DFT results

compound  symmetry  method  result
α-NbPt3  -  r²SCAN  interband contribution to ε2 at 0.5 eV 37; interband contribution to ε2 at 0.75 eV 31; interband contribution to ε2 at 1 eV 31; interband contribution to ε2 at 1.25 eV 30; interband contribution to ε2 at 1.5 eV 31; interband contribution to ε2 at 2 eV 29
LaPdPtSb2  #129  r²SCAN  interband contribution to ε2 at 3 eV 11; interband contribution to ε2 at 5 eV 7.2
Al2Au7In  #139  r²SCAN  interband contribution to ε2 at 3 eV 5.8; interband contribution to ε2 at 5 eV 4.3
Cs2Pd2Te4Th  #12  r²SCAN+rVV10  interband contribution to ε2 at 0.5 eV 7.4; interband contribution to ε2 at 0.75 eV 6.6; interband contribution to ε2 at 1 eV 5.5; interband contribution to ε2 at 1.25 eV 2.5; interband contribution to ε2 at 1.5 eV 1.9; interband contribution to ε2 at 2 eV 3.7
GaPd6SnSr2  #12  r²SCAN  interband contribution to ε2 at 0.5 eV 52; interband contribution to ε2 at 0.75 eV 35; interband contribution to ε2 at 1 eV 22; interband contribution to ε2 at 1.25 eV 16; interband contribution to ε2 at 1.5 eV 16; interband contribution to ε2 at 2 eV 17
ordered IrIn0.2Ga0.8  #123  r²SCAN  interband contribution to ε2 at 0.5 eV 33; interband contribution to ε2 at 0.75 eV 31; interband contribution to ε2 at 1 eV 26; interband contribution to ε2 at 1.25 eV 24; interband contribution to ε2 at 1.5 eV 21; interband contribution to ε2 at 2 eV 15
NiAs-type titanium arsenide  -  r²SCAN  interband contribution to ε2 at 3 eV 13; interband contribution to ε2 at 5 eV 9.5
Ni4Sc5Si6  #71  r²SCAN  interband contribution to ε2 at 0.5 eV 40; interband contribution to ε2 at 0.75 eV 30; interband contribution to ε2 at 1 eV 26; interband contribution to ε2 at 1.25 eV 23; interband contribution to ε2 at 1.5 eV 20; interband contribution to ε2 at 2 eV 21
Ba3P4Pd4  #47  r²SCAN  interband contribution to ε2 at 3 eV 7.9; interband contribution to ε2 at 5 eV 6.2
B4HoV  #55  r²SCAN  interband contribution to ε2 at 3 eV 13; interband contribution to ε2 at 5 eV 9.4
Ga2Ni5Te4  #164  r²SCAN+rVV10  interband contribution to ε2 at 0.5 eV 106; interband contribution to ε2 at 0.75 eV 51; interband contribution to ε2 at 1 eV 39; interband contribution to ε2 at 1.25 eV 26; interband contribution to ε2 at 1.5 eV 19; interband contribution to ε2 at 2 eV 13
Bi3La2MgRh4  #115  r²SCAN  interband contribution to ε2 at 3 eV 11; interband contribution to ε2 at 5 eV 7.6
Pt7Y  #225  r²SCAN  interband contribution to ε2 at 3 eV 13; interband contribution to ε2 at 5 eV 7.9
Sr4CaY3Te8  R-3m  r²SCAN+rVV10  interband contribution to ε2 at 3 eV 2.4; interband contribution to ε2 at 5 eV 8.5
IrRu3  #59  r²SCAN  interband contribution to ε2 at 3 eV 31; interband contribution to ε2 at 5 eV 8.8
Y6C2AsSe3  C2/m  r²SCAN  interband contribution to ε2 at 0.5 eV 3.2; interband contribution to ε2 at 0.75 eV 0.62; interband contribution to ε2 at 1 eV 0.44; interband contribution to ε2 at 1.25 eV 0.41; interband contribution to ε2 at 1.5 eV 0.93; interband contribution to ε2 at 2 eV 5.9
SrCaCu  Cmcm  r²SCAN  interband contribution to ε2 at 3 eV 3.4; interband contribution to ε2 at 5 eV 1.7
Sr3ZnAl3  C2/m  r²SCAN  interband contribution to ε2 at 0.5 eV 38; interband contribution to ε2 at 0.75 eV 27; interband contribution to ε2 at 1 eV 23; interband contribution to ε2 at 1.25 eV 23; interband contribution to ε2 at 1.5 eV 20; interband contribution to ε2 at 2 eV 16
Ag2AuSr5  #140  r²SCAN  interband contribution to ε2 at 3 eV 3.2; interband contribution to ε2 at 5 eV 3.2
GeNV3  #63  r²SCAN  interband contribution to ε2 at 3 eV 12; interband contribution to ε2 at 5 eV 12
La6N5S  #12  r²SCAN  interband contribution to ε2 at 3 eV 3.6; interband contribution to ε2 at 5 eV 6.9
ScZr5  #189  r²SCAN  interband contribution to ε2 at 3 eV 16; interband contribution to ε2 at 5 eV 7.6
Ca2La2Rh3  #166  r²SCAN  interband contribution to ε2 at 0.5 eV 28; interband contribution to ε2 at 0.75 eV 44; interband contribution to ε2 at 1 eV 44; interband contribution to ε2 at 1.25 eV 32; interband contribution to ε2 at 1.5 eV 24; interband contribution to ε2 at 2 eV 15
V4AlSiC2  P-6m2  r²SCAN  interband contribution to ε2 at 0.5 eV 62; interband contribution to ε2 at 0.75 eV 25; interband contribution to ε2 at 1 eV 24; interband contribution to ε2 at 1.25 eV 25; interband contribution to ε2 at 1.5 eV 27; interband contribution to ε2 at 2 eV 17